Computed values

## 1L H-WTe$_2$ on polar 1L CuInP$_2$S$_6$, √3×√3 on 1×1 cells, rotated by 30°, the polar layer strained to fit, the polar layer's dipole away from H-WTe2, which lies on its side without the Cu
HSE06-D3(BJ) on r2SCAN+rVV10 geometries results
remark: not checked against measurements
vacuum-to-vacuum electrostatic potential step (top minus bottom): -0.466 V

## an α-In2Se3-type monolayer of AlInSe2Te (Se-Al-Te-In-Se from the bottom), the polar form is the one with its fourfold metal below, in the reversed form with its fourfold metal above, on the polar form's lattice
HSE06 on r2SCAN+rVV10 geometries results
remark: not checked against measurements
vacuum-to-vacuum electrostatic potential step (top minus bottom): 1.351 V